First-principles data

## NaCr2O5 (C2/c, #15)
HSE results
electronic band gap at the HSE06 level: 0.00 eV

## ScCo3C (Pm-3m, #221), no spin
r²SCAN results
D_calc: 7.21 g/cc
cohesive energy (E_coh): 5.30 eV atom⁻¹
total density of states (TDOS) at EF: 0.263 per eV per atom

## BaHfSe3 (Pnma, #62)
r²SCAN+rVV10 results
formation energy from the elements: -1.91 eV atom⁻¹

## Cu3MgS4 (P-4m2)
r²SCAN+rVV10 results
formation energy from the elements: -0.55 eV atom⁻¹

## Ba2BiH (P4/nmm)
r²SCAN results
calculated VBM–CBM gap: 0.93 eV

## double perovskite Cs2AgAuCl6 (I4/mmm, #139)
r²SCAN with spin-orbit coupling results
E_inv (r2SCAN, negative for inverted bands): 0.90 eV

## lithiated spinel LiTiO2, no spin
r²SCAN+U results
formation energy from the elements: -2.77 eV atom⁻¹

## CaMgSn (F-43m, #216)
r²SCAN results
D_calc: 3.57 g/cc
formation energy with respect to competing phases: 285 meV atom⁻¹
cohesive energy (E_coh): 2.72 eV atom⁻¹
total density of states (TDOS) at EF: 0.08 per eV per atom

## CuAlO(PO4) (C2/m)
r²SCAN results
D_calc: 3.75 g/cc
formation energy with respect to competing phases: 31 meV atom⁻¹
cohesive energy (E_coh): 5.44 eV atom⁻¹

## CrOF2 (C2/c, #15)
r²SCAN+rVV10 results
D_calc: 4.02 g/cc
formation energy with respect to competing phases: 98 meV atom⁻¹
cohesive energy (E_coh): 4.65 eV atom⁻¹
total density of states (TDOS) at EF: 0.07 per eV per atom

## orthorhombic silicon diphosphide (Pnma, #62)
r²SCAN results
formation energy from the elements: -0.16 eV atom⁻¹

## NaCuS (P4/nmm, #129)
r²SCAN+rVV10 results
D_calc: 4.03 g/cc
formation energy with respect to competing phases: 41 meV atom⁻¹
cohesive energy (E_coh): 3.54 eV atom⁻¹